With HSE06, we obtain for In substituting for Pd in L11 PdAg (space group R-3m) (1 in 16) (remark: doubtful) a DOS near E_F (about ±0.4 eV) of 0.304 states/eV per atom.

With PBEsol, we obtain for the CsK2Cl3(010) surface (space group Immm, #71) (13.1 Å thick) an E_vac − E_CBM of 1.15 eV.

With r²SCAN, we obtain for a Si dopant on an Al site (SiAl) in NaMg2AlS4 (space group I-42m, #121) (sublattice concentration 1/8) a ΔE_sub of 3.57 eV.

Calculations on a Li dopant on a Co site (LiCo) in Co3Si (space group P63/mmc, #194) (sublattice concentration 1/18) with SevenNet-l3i5 (machine-learned potential) yield a ΔE_sub of 0.17 eV.

Calculations on a Ga dopant on an Al site (GaAl) (site 1 of 2) in In5Al2Sb7 (space group Cm, #8) (sublattice concentration 1/6) with LDA yield a computed occupied-unoccupied gap of 0.000 eV.

Calculations on Ge11C (space group C2, #5) with r²SCAN yield a length of lattice vector a of 8.156 angstrom, a lattice parameter b of 8.081 angstrom and a cell parameter along the c axis of 6.990 angstrom.

With r²SCAN, we obtain for the (101) surface of V2MnRu3 (space group P4/mmm) (8.5 Å film) (remark: not the ground state) a DOS near E_F (about ±0.2 eV) of 0.679 states/eV per atom, a spin polarization near the Fermi level of 44.90 % and a max. atomic spin moment m_s of 4.159 μB.

With SevenNet-0 (machine-learned potential), we obtain for Zr3Ni4As2Sb2 (space group I-42m, #121) a polycrystalline shear modulus in the Voigt-Reuss-Hill approximation of 43.50 GPa, a Young's modulus (Voigt–Reuss–Hill average) of 116.1 GPa, an elastic constant C11 of 194.6 GPa, an elastic constant C12 of 83.22 GPa, an elastic constant C13 of 82.27 GPa and an elastic constant C33 of 171.7 GPa.

Calculations on a N dopant on a C site (NC) in antiperovskite Y3AlC (sublattice concentration 1/8) with r2SCAN+D3(BJ)-ATM yield a computed occupied-unoccupied gap of 0.000 eV.

Calculations on the (100) surface of TaCo2Al5 (space group I4/mmm) (3.9 Å film) with r²SCAN yield a work function Φ of 4.47 eV.

With r²SCAN, we obtain for the Ti6MnP2(10-10) surface (space group P-62m, #189) (5.9 Å thick) (remark: doubtful) a ⟨d_NN⟩ of 2.460 angstrom, a vertical distance between the film's topmost and bottommost nuclei of 4.447 angstrom and a minimum interatomic distance of 2.412 angstrom.

With evGW0@r2SCAN, we obtain for SrCaScAgTe4 (space group P2/m) a computed E_g of 1.68 eV.

Calculations on an As dopant on a Si site (As_Si) in Sr3VSi2O8 (space group P-3m1, #164) (sublattice concentration 1/6) with r²SCAN yield a cell spin magnetic moment of 8 μB and a max. atomic spin moment m_s of 2.134 μB.

With TPSS, we obtain for Ni2AsPO8 (space group Imm2) a magnetization M of 0.17 μ_B/atom.

With HSEsol, we obtain for a neutral Zn monovacancy (VZn) in Y6RhZn (space group C2/m, #12) (periodic cell with 32 atoms) a DOS near E_F (about ±0.4 eV) of 0.972 states/eV per atom.

With PBEsol, we obtain for the Mn5Co(10-10) surface (space group P-62m, #189) (3.7 Å thick) (remark: doubtful) a work function Φ of 4.11 eV.

With PBEsol, we obtain for Ag2HgBr4 (space group I-4) a cell volume per atom of 30.4 Å3/atom.

With DSH, we obtain for BaSrBiAt (space group R3m, #160) a computed widest gap in the density of states around E_F of 1.818 eV and a computed occupied-unoccupied gap of 1.818 eV.

Calculations on a neutral Re antisite on the Se site (site 2 of 4) in orthorhombic Nb2MoReSe8 (space group No. 25) (supercell of 24 atoms) with r2SCAN+rVV10 yield an average outward relaxation of the first-neighbor shell around the defect of -0.061 angstrom and a largest host-atom relaxation distance of 0.095 angstrom.

With PBEsol, we obtain for a Co dopant on a Zn site (CoZn) in chalcopyrite ZnSnAs2 (sublattice concentration 1/10) (remark: doubtful: the moment doesn't fit the electron count, so bands are partly filled on this k-mesh) a cell spin magnetic moment of 1.5 μB and a max. atomic spin moment m_s of 1.051 μB.

With r²SCAN, we obtain for InGa2As2Sb (space group Imm2, #44) a computed E_g of 0.00 eV.

Calculations on HfMn2P2 (space group I4/mmm, #139) with r²SCAN yield a length of lattice vector a of 3.819 angstrom, a cell parameter along the c axis of 8.839 angstrom, a volumetric mass density of 9.022 g/cm³, a ⟨d_NN⟩ of 2.333 angstrom and a minimum interatomic distance of 2.186 angstrom.

With r²SCAN, we obtain for a Zn dopant on a Si site (ZnSi) in CsCl-type FeSi (sublattice concentration 1/16) a DOS near E_F (about ±0.4 eV) of 0.169 states/eV per atom.

Calculations on HfPt2Se3Te3 (space group Cm, #8) with HSE06+D3(BJ) yield a computed smallest direct gap of 0.873 eV.